{"formula": "wurtzite AlN with B on 25% of the cation sites", "case": "stress-free, one quasi-random Al36B12N48 cell", "xc": "PBEsol", "remark": "the same calculation in r2SCAN+rVV10 missed its lab check", "electromechanical coupling factor kt² [%]": 3.1}
{"formula": "wurtzite AlN alloyed with Gd at 8.33% of the cation sites", "case": "(0001) film, εxx = εyy = -3%, single SQS cell (Al44Gd4N48)", "xc": "r²SCAN+rVV10", "remark": "this method missed its lab check", "electromechanical coupling factor kt² [%]": 3.0}
{"formula": "wurtzite Al0.67Sc0.33N with Ca on 4.17% of the cation sites and Si on 4.17% of the cation sites", "case": "stress-free, one quasi-random Al28Sc16Si2Ca2N48 cell", "xc": "LDA", "remark": "the same calculation in r2SCAN+rVV10 missed its lab check", "electromechanical coupling factor kt² [%]": 23.3}
{"formula": "w-Al0.67Sc0.33N:(Ca,O) with Ca substituting 2.08% of cations and O substituting 2.08% of anions", "case": "relaxed lattice parameters and positions (zero stress), one Al31Sc16CaN47O SQS, no configurational averaging", "xc": "r2SCAN", "remark": "the same calculation in r2SCAN+rVV10 missed its lab check", "electromechanical coupling factor kt² [%]": 22.2}
{"formula": "wurtzite-type Al0.75Sc0.25N with magnesium substituted on 8.33% and titanium on 8.33% of the cation sites", "case": "relaxed lattice parameters and positions (zero stress), one Al28Sc12Ti4Mg4N48 SQS, no configurational averaging", "xc": "PBEsol", "remark": "the same calculation in r2SCAN+rVV10 missed its lab check", "electromechanical coupling factor kt² [%]": 25.5}
{"formula": "wurtzite-type AlN with magnesium substituted on 8.33% and germanium on 8.33% of the cation sites", "case": "relaxed lattice parameters and positions (zero stress), one Al40Mg4Ge4N48 SQS, no configurational averaging", "xc": "r2SCAN", "remark": "the same calculation in r2SCAN+rVV10 missed its lab check", "electromechanical coupling factor kt² [%]": 6.2}
{"formula": "wurtzite-type Al0.75Sc0.25N with calcium substituted on 4.17% and hafnium on 4.17% of the cation sites", "case": "relaxed lattice parameters and positions (zero stress), one Al32Sc12Hf2Ca2N48 SQS, no configurational averaging", "xc": "PBEsol", "remark": "the same calculation in r2SCAN+rVV10 missed its lab check", "electromechanical coupling factor kt² [%]": 19.5}
{"formula": "wurtzite-type AlN with zinc substituted on 8.33% and zirconium on 8.33% of the cation sites", "case": "(0001) film, εxx = εyy = +3%, single SQS cell (Al40Zn4Zr4N48)", "xc": "r²SCAN+rVV10", "remark": "this method missed its lab check", "electromechanical coupling factor kt² [%]": 19.1}
{"formula": "wurtzite AlN with La on 8.33% of the cation sites", "case": "(0001) film at +1% biaxial strain, one quasi-random Al44La4N48 cell", "xc": "PBEsol", "remark": "the same calculation in r2SCAN+rVV10 missed its lab check", "electromechanical coupling factor kt² [%]": 9.5}
{"formula": "wurtzite GaN with La on 8.33% of the cation sites", "case": "(0001) film at +1% biaxial strain, one quasi-random Ga44La4N48 cell", "xc": "PBEsol", "remark": "not checked against measurements", "electromechanical coupling factor kt² [%]": 3.0}
{"formula": "wurtzite Al0.67Sc0.33N alloyed with Y at 16.7% of the cation sites", "case": "(0001) film, εxx = εyy = +3%, single SQS cell (Al24Sc16Y8N48)", "xc": "LDA", "remark": "the same calculation in r2SCAN+rVV10 missed its lab check", "electromechanical coupling factor kt² [%]": 31.9}
{"formula": "wurtzite Al0.75Sc0.25N alloyed with Y at 2.08% of the cation sites", "case": "relaxed lattice parameters and positions (zero stress), one Al35Sc12YN48 SQS, no configurational averaging", "xc": "LDA", "remark": "the same calculation in r2SCAN+rVV10 missed its lab check", "electromechanical coupling factor kt² [%]": 19.2}
{"formula": "wurtzite AlN with Mg on 25% of the cation sites and Ti on 25% of the cation sites", "case": "stress-free, one quasi-random Al24Mg12Ti12N48 cell", "xc": "r²SCAN+rVV10", "remark": "this method missed its lab check", "electromechanical coupling factor kt² [%]": 15.9}
{"formula": "wurtzite AlN with Hf on 6.25% of the cation sites and compensating vacancies on 2.08% of the cation sites", "case": "stress-free, one quasi-random Al44Hf3N48 cell", "xc": "LDA", "remark": "the same calculation in r2SCAN+rVV10 missed its lab check", "electromechanical coupling factor kt² [%]": 10.8}
{"formula": "wurtzite-type AlN with zinc substituted on 8.33% and titanium on 8.33% of the cation sites", "case": "(0001) film, εxx = εyy = +3%, single SQS cell (Al40Zn4Ti4N48)", "xc": "LDA", "remark": "the same calculation in r2SCAN+rVV10 missed its lab check", "electromechanical coupling factor kt² [%]": 22.9}
{"formula": "wurtzite AlN with Be on 12.5% of the cation sites and Ge on 12.5% of the cation sites", "case": "stress-free, one quasi-random Al36Be6Ge6N48 cell", "xc": "r2SCAN", "remark": "the same calculation in r2SCAN+rVV10 missed its lab check", "electromechanical coupling factor kt² [%]": 4.2}